Simulation summary

Crystal & Space group & System & Method & Remark & Result & experimental value \\
\hline
ordered Hf$_{2}$In$_{0.5}$Ga$_{0.5}$ & P4/mcc & neutral Hf-on-Ga antisite ($\mathrm{Hf_{Ga}}$), 24-atom cell, from the pure elements & r2SCAN & - & E$_{f}$ 2.3 eV & - \\
HfTi$_{4}$NbN$_{6}$ (hafnium titanium niobium nitride) & P3m1 & Bi on the Ti site ($\mathrm{Bi_{Ti}}$) (site 1 of 4), 1 in 16 & PBEsol & - & a-axis lattice constant 3.062 Å; unit-cell parameter c 15.00 Å; average bond length at the dopant site (6 nearest neighbors) 2.303 Å; change in average atomic volume 2.987 % & - \\
TiTaMo$_{3}$ intermetallic & Fmm2 & (010) surface, 9.1 Å film & r2SCAN+SOC & - & work function Φ 4.7 eV & - \\
SrIr2CuGa4 & R-3m & - & PBEsol & - & theoretical bandgap energy 0.0 eV & - \\
Pd$_{9}$AgZn$_{2}$ intermetallic & P4/mmm & neutral Ag-on-Pd antisite ($\mathrm{Ag_{Pd}}$) (site 2 of 4), 48-atom cell & r2SCAN & - & average DOS within approximately ±0.4 eV of the Fermi level 0.795 states/eV per atom & - \\
In8Te3Se3S2 & Pm & neutral In-on-Te antisite (site 2 of 3), 32-atom cell, from the pure elements & HSE06+D3(BJ) & doubtful: it includes the strain energy of another functional's geometry & E$_{f}$ 2.8 eV & - \\
Zn$_{3}$Al$_{2}$Se$_{6}$ (zinc aluminum selenide) & R3 & - & PBEsol & - & elastic constant C$_{13}$ 23.41 GPa; elastic constant C$_{33}$ 102.4 GPa; elastic constant C$_{44}$ 21.71 GPa; Poisson's ratio (Voigt–Reuss–Hill average) 0.270 & - \\
Zr3W3N4 & C2 & - & r2SCAN & - & atomic volume 13 Å³ per atom & - \\
ordered ZnS$_{0.25}$Se$_{0.75}$ & I$\bar{4}$2m & Br on the Se site ($\mathrm{Br_{Se}}$) (site 2 of 2), 1 in 12 & PBEsol & - & substitution energy 1.4 eV & - \\
Ir$_{4}$Co intermetallic & I4/m & (110) surface, 4.2 Å film & HSE06 & - & magnetization M 1.3 μB per atom & - \\
Rb$_{2}$AlInBi$_{2}$H$_{2}$ & Pm & - & HSE06 & - & atomic volume 30 Å³ per atom & - \\
(11$\bar{2}$0)-oriented Ba$_{4}$N$_{2}$HBr surface & R$\bar{3}$m & 10.0 Å film & LDA & doubtful: it includes the strain energy of another functional's geometry & γ$_{surf}$ 0.8 J m-2 & - \\
NiAgCu$_{2}$ intermetallic & R3m & - & MACE-MPA-0 (machine-learned potential) & - & elastic constant C$_{44}$ 38.31 GPa; Poisson's ratio (Voigt–Reuss–Hill average) 0.340; polycrystalline P-wave velocity 4.499 km s⁻¹; aggregate shear-wave velocity V$_{S}$ 2.216 km s⁻¹; Debye temperature (elastic) 312.1 K & - \\
InGa$_{3}$Al$_{2}$N$_{6}$ (indium gallium aluminum nitride) & P31m & - & r2SCAN+rVV10 & - & hole conductivity effective mass (directional harmonic mean) 0.530 m₀ & - \\
MgHf4InN2 & P-6m2 & (11-20) surface, 6.4 Å film & HSE06 & - & average DOS within approximately ±0.2 eV of the Fermi level 0.415 states/eV per atom & - \\
Y$_{4}$SbAsSe$_{2}$ & P2/m & Sn on the Sb site ($\mathrm{Sn_{Sb}}$), 1 in 4 & r2SCAN & - & a-axis lattice constant 7.207 Å; unit-cell parameter b 4.173 Å; unit-cell parameter c 7.254 Å; average bond length at the dopant site (6 nearest neighbors) 2.962 Å; change in average atomic volume 0.207 % & - \\
(11$\bar{2}$0)-oriented Sc$_{2}$PBi surface & R$\bar{3}$m & 5.7 Å film & r2SCAN & - & work function Φ 4.2 eV & - \\
NbVMo$_{2}$B$_{4}$ (niobium vanadium molybdenum boride) & Amm2 & C on the B site ($\mathrm{C_{B}}$) (site 1 of 3), 1 in 12 & PBEsol & - & substitution energy 1.9 eV & - \\
Y3Cu4Zn2 & C2/m & - & HSEsol & - & average DOS within approximately ±0.2 eV of the Fermi level 0.608 states/eV per atom & - \\
Ru$_{2}$CuAl$_{6}$ intermetallic & C2/m & - & MACE-MPA-0 (machine-learned potential) & - & VRH shear modulus G 59.65 GPa; Hill Young's modulus E$_{H}$ 156.9 GPa; Poisson's ratio (Voigt–Reuss–Hill average) 0.315; polycrystalline P-wave velocity 6.231 km s⁻¹; aggregate shear-wave velocity V$_{S}$ 3.237 km s⁻¹; Debye temperature (elastic) 449.0 K & - \\
Pd3Pt5Si2Ge6 & Pm & neutral Pt vacancy (next to 4 Ge, 2 Pd, 2 Pt and 2 Si), 32-atom cell, from the pure elements & PBEsol & - & E$_{f}$ 1.4 eV & - \\
TiNiCu2 & P21/m & (010) surface, 7.5 Å film & r2SCAN+rVV10 & - & work function Φ 4.2 eV & - \\
ZnGaAsS & R3m & (11-20) surface, 17.6 Å film & sX-LDA & - & electron affinity χ 3.9 eV & - \\
Nb$_{4}$V$_{3}$C$_{2}$N$_{5}$ & Imm2 & Ta on the Nb site ($\mathrm{Ta_{Nb}}$) (site 3 of 4), 25% Ta & HSE06 & - & net magnetic moment of the simulation cell (spin only) 3.784 μB; largest on-site spin moment 1.576 μB & - \\
(100)-oriented CsCu$_{2}$Cl$_{2}$I surface & P2$_{1}$/m & 7.1 Å film & HSE06 & - & theoretical bandgap energy 3.5 eV & - \\
La$_{2}$Ni intermetallic & C2/m & (110) surface, 3.5 Å film & PBEsol & - & γ$_{surf}$ 1.0 J m-2 & - \\
WC-type molybdenum mononitride & P$\bar{6}$m2 & - & r2SCAN & - & a-axis lattice constant 2.861 Å; unit-cell parameter c 2.842 Å & a = 2.86, c = 2.8 Å (Bh (WC type)) \\
Ti$_{6}$CuTe$_{2}$ (titanium copper telluride) & P$\bar{6}$2m & - & HSE06 & - & average DOS within approximately ±0.4 eV of the Fermi level 0.440 states/eV per atom & - \\
HfVCo$_{4}$ intermetallic & F$\bar{4}$3m & neutral missing Hf atom ($\mathrm{Va_{Hf}}$), 24-atom cell & MS-PBEl & - & average DOS within approximately ±0.4 eV of the Fermi level 1.016 states/eV per atom; spin polarization near E$_{F}$ -5.40 %; largest on-site spin moment 1.469 μB & - \\
CeRh2Ge2 & I4/mmm & (100) surface, 6.2 Å film & LDA+SOC & - & magnetization M 0.1 μB per atom & - \\
Zr$_{2}$TaSiC$_{4}$ & P3m1 & - & r2SCAN & - & atomic volume 14 Å³ per atom & - \\
CsMnBiCl$_{6}$ (cesium manganese bismuth chloride) & P312 & (11$\bar{2}$0) surface, 13.7 Å film & r2SCAN & - & IP 6.3 eV & - \\